DFT results

formula & space group & case & theory & remark & result & measured \\
\hline
Rb$_{3}$ReH$_{6}$ & Fm$\bar{3}$m, No. 225 & - & DFT-r2SCAN & - & density 4.260 g/cm3; average nearest-neighbor distance 2.143 Å; unit cell dimension a 8.877 Å; average distance from the Rb site to its first coordination shell 3.068 Å & - \\
ZrAu$_{5}$Ag$_{2}$ & I4/mmm, No. 139 & - & DFT-r2SCAN & - & density 14.92 g/cm3; average nearest-neighbor distance 2.889 Å; unit cell dimension a 4.292 Å; lattice parameter c 15.62 Å; mean Au-site bond distance (CN = 12) 2.945 Å & - \\
Tl2WF6 & P-3m1 & - & DFT-PBEsol & - & density 7.857 g/cm3; average nearest-neighbor distance 2.177 Å; unit cell dimension a 6.117 Å; lattice parameter c 4.609 Å; mean W-site bond distance (CN = 6) 1.963 Å & - \\
PbZnS$_{2}$ & I$\bar{4}$2d, No. 122 & - & DFT-r2SCAN & - & density 5.909 g/cm3; average nearest-neighbor distance 2.477 Å; unit cell dimension a 6.721 Å; lattice parameter c 8.379 Å; mean S-site bond distance (CN = 2) 2.336 Å & - \\
SnTiBr6 & Fm-3m & - & DFT-r2SCAN & - & density 3.351 g/cm3; average nearest-neighbor distance 2.565 Å; unit cell dimension a 10.86 Å; average distance from the Br site to its first coordination shell 2.515 Å & - \\
6H-carborundum & P6$_{3}$mc, No. 186 & started as P63mc (form 1) & DFT-r2SCAN & - & density 3.222 g/cm3; average nearest-neighbor distance 1.885 Å; unit cell dimension a 3.078 Å; lattice parameter c 15.11 Å; shortest distance between silicon and a neighbouring atom 1.884 Å & density 3.2 g/cm³ (α (6H)), a = 3.08, c = 15.07 Å (moissanite, 6 formula units per cell) \\
Cd$_{2}$Be$_{4}$Se$_{3}$Te$_{3}$ & P3m1, No. 156 & - & DFT-PBEsol & - & density 5.280 g/cm3; average nearest-neighbor distance 2.379 Å; unit cell dimension a 3.994 Å; lattice parameter c 20.05 Å; mean Be-site bond distance (CN = 4) 2.389 Å & - \\
PuGa & Cmmm & - & DFT-PBEsol & - & density 13.06 g/cm3; average nearest-neighbor distance 2.996 Å; unit cell dimension a 4.228 Å; length of lattice vector b 4.245 Å; lattice parameter c 4.445 Å; mean Ga-site bond distance (CN = 2) 2.996 Å & - \\
La2Co2NiPt & Imm2 & - & DFT-r2SCAN & - & density 8.807 g/cm3; average nearest-neighbor distance 2.581 Å & - \\
ScCuNiGe$_{2}$ & I$\bar{4}$m2, No. 119 & - & DFT-PBEsol & - & density 6.934 g/cm3; average nearest-neighbor distance 2.468 Å; unit cell dimension a 3.841 Å; lattice parameter c 10.15 Å; mean Sc-site bond distance (CN = 16) 3.074 Å & - \\
Pt3ZnPbSb & Cm & - & DFT-r2SCAN & - & density 13.74 g/cm3; average nearest-neighbor distance 2.658 Å; unit cell dimension a 13.93 Å; length of lattice vector b 11.04 Å; lattice parameter c 7.169 Å; conventional unit-cell parameter β 120.8 degrees & - \\
FePd$_{5}$ & P4/mmm, No. 123 & - & DFT-PBEsol & - & density 11.51 g/cm3; average nearest-neighbor distance 2.658 Å; unit cell dimension a 2.709 Å; lattice parameter c 11.55 Å; mean Pd-site bond distance (CN = 12) 2.729 Å & - \\
ZnAg$_{3}$ & Pm$\bar{3}$m, No. 221 & - & DFT-PBEsol & - & density 10.10 g/cm3; average nearest-neighbor distance 2.828 Å; unit cell dimension a 3.999 Å; mean Zn-site bond distance (CN = 12) 2.828 Å & - \\
Ag$_{5}$Sn$_{4}$ & I4/mmm, No. 139 & - & DFT-PBEsol & - & density 9.161 g/cm3; average nearest-neighbor distance 2.974 Å; unit cell dimension a 9.401 Å; lattice parameter c 4.161 Å; mean Sn-site bond distance (CN = 12) 3.091 Å & - \\
VCoGe & P63mc & - & DFT-PBEsol & - & density 7.987 g/cm3; average nearest-neighbor distance 2.359 Å; unit cell dimension a 3.920 Å; lattice parameter c 5.703 Å; shortest distance between cobalt and a neighbouring atom 2.323 Å & - \\
TiNbPt3Al3 & Pmm2 & - & DFT-r2SCAN & - & density 10.91 g/cm3; average nearest-neighbor distance 2.668 Å; unit cell dimension a 2.844 Å; length of lattice vector b 4.472 Å; lattice parameter c 9.659 Å; mean Pt-site bond distance (CN = 14) 2.967 Å & - \\
Ir$_{2}$NiSi$_{2}$ & P3m1, No. 156 & - & DFT-r2SCAN & - & density 11.10 g/cm3; average nearest-neighbor distance 2.404 Å; unit cell dimension a 3.738 Å; mean Ir-site bond distance (CN = 8) 2.497 Å & - \\
Fe$_{5}$Ga$_{2}$Ge & I4/mmm, No. 139 & - & DFT-PBEsol & - & density 9.076 g/cm3; average nearest-neighbor distance 2.422 Å; unit cell dimension a 3.980 Å; lattice parameter c 11.35 Å; mean Ge-site bond distance (CN = 8) 2.413 Å & - \\
Sc$_{2}$AuAg & Pmma, No. 51 & - & DFT-r2SCAN & - & density 8.038 g/cm3; average nearest-neighbor distance 2.814 Å; unit cell dimension a 5.115 Å; length of lattice vector b 5.101 Å; lattice parameter c 6.251 Å; mean Sc-site bond distance (CN = 14) 3.233 Å & - \\
Co3PtCu3 & Imm2 & - & DFT-PBEsol & - & density 11.53 g/cm3; average nearest-neighbor distance 2.450 Å; unit cell dimension a 2.589 Å; length of lattice vector b 3.505 Å; lattice parameter c 17.86 Å; mean Pt-site bond distance (CN = 12) 2.601 Å & - \\
FePt$_{4}$AgGa$_{2}$ & P4/mmm, No. 123 & - & DFT-PBEsol & not the ground state & density 15.42 g/cm3; average nearest-neighbor distance 2.668 Å; unit cell dimension a 3.993 Å; lattice parameter c 7.317 Å; mean Pt-site bond distance (CN = 14) 2.877 Å & - \\
Mg$_{3}$Sc$_{2}$Co$_{2}$ & C2/m, No. 12 & - & DFT-PBEsol & - & density 3.683 g/cm3; average nearest-neighbor distance 2.506 Å; unit cell dimension a 9.602 Å; length of lattice vector b 3.953 Å; lattice parameter c 6.728 Å; conventional unit-cell parameter β 97.61 degrees & - \\
Pt$_{2}$Cu$_{3}$Au$_{3}$ & Pm, No. 6 & Pm order with 33% unlike pairs & DFT-r2SCAN & - & density 16.31 g/cm3; average nearest-neighbor distance 2.639 Å; unit cell dimension a 4.791 Å; length of lattice vector b 2.779 Å; lattice parameter c 9.108 Å; conventional unit-cell parameter β 100.4 degrees & - \\
TlAg2AuS2 & C2/c & - & DFT-r2SCAN & - & density 7.291 g/cm3; average nearest-neighbor distance 2.528 Å; unit cell dimension a 10.04 Å; length of lattice vector b 6.002 Å; lattice parameter c 10.30 Å; conventional unit-cell parameter β 91.19 degrees & - \\
Sn2As2Se & R-3m & - & r2SCAN+D3(BJ) & - & density 6.630 g/cm3; average nearest-neighbor distance 2.781 Å; unit cell dimension a 4.006 Å; lattice parameter c 25.21 Å; mean Sn-site bond distance (CN = 3) 2.765 Å & - \\
Pb4HgSe5 & R-3m & - & DFT-HSE06 & - & density 8.435 g/cm3; average nearest-neighbor distance 3.022 Å; unit cell dimension a 4.309 Å; lattice parameter c 52.30 Å; mean Hg-site bond distance (CN = 6) 2.920 Å & - \\
HfSiC$_{2}$ & Pmm2, No. 25 & - & r2SCAN+rVV10 & - & density 7.749 g/cm3; average nearest-neighbor distance 1.832 Å; unit cell dimension a 2.647 Å; length of lattice vector b 3.066 Å; lattice parameter c 6.090 Å; mean Hf-site bond distance (CN = 4) 2.455 Å & - \\
Cu2HgSnS2Se2 & C2 & - & DFT-r2SCAN & - & density 6.040 g/cm3; average nearest-neighbor distance 2.382 Å & - \\
Mg$_{2}$NbSb$_{3}$ & Cmcm, No. 63 & - & DFT-r2SCAN & - & density 5.683 g/cm3; average nearest-neighbor distance 2.791 Å; unit cell dimension a 14.05 Å; length of lattice vector b 7.257 Å; lattice parameter c 5.810 Å; mean Nb-site bond distance (CN = 4) 2.789 Å & - \\
Na3Cu3P2S8 & P1 & - & DFT-HSE06 & - & density 2.909 g/cm3; average nearest-neighbor distance 2.226 Å; unit cell dimension a 6.187 Å; length of lattice vector b 6.296 Å; lattice parameter c 8.476 Å; mean Na-site bond distance (CN = 4) 2.774 Å & - \\
AgCrRh$_{2}$ & P4/mmm, No. 123 & - & DFT-r2SCAN & doubtful: a missing or small moment may come from starting with too little spin, or none & density 10.81 g/cm3; unit cell dimension a 2.707 Å; lattice parameter c 7.663 Å & - \\
PbSn2CdTe4 & Pmm2 & - & DFT-r2SCAN & - & density 6.938 g/cm3; average nearest-neighbor distance 3.120 Å; unit cell dimension a 4.486 Å; length of lattice vector b 6.366 Å; lattice parameter c 8.947 Å; mean Cd-site bond distance (CN = 2) 3.048 Å & - \\